Within r2SCAN, bismuth palladium platinum oxide (BiPdPtO6) (P-31c) is found to have an interband part of Im ε(ω) at a photon energy of 0.5 eV of 11, an interband part of Im ε(ω) at a photon energy of 0.75 eV of 11, an interband part of Im ε(ω) at a photon energy of 1 eV of 6.0, an interband part of Im ε(ω) at a photon energy of 1.25 eV of 3.1, an interband part of Im ε(ω) at a photon energy of 1.5 eV of 3.8 and an interband part of Im ε(ω) at a photon energy of 2 eV of 5.9.

Within r2SCAN, TiCo5Al4 intermetallic (P4/mmm) is found to have a theoretical bandgap of 0.0 eV.

Within r2SCAN+U, lithium lead iron oxide (Li4PbFeO6) (C2) is found to have a Vzz at the Pb nucleus of -15.5 ×10²¹ V/m², a quadrupole asymmetry parameter for lead of 0.63, a Vzz at the Fe nucleus of -0.52 ×10²¹ V/m² and a quadrupole asymmetry parameter for iron of 0.56.

Ca5Au2 intermetallic (C2/c) was studied in r2SCAN, where its gold 5d occupation number per atom equals 9.9 and its EF-referenced center of mass of the occupied Au 5d partial DOS equals -4.90 eV.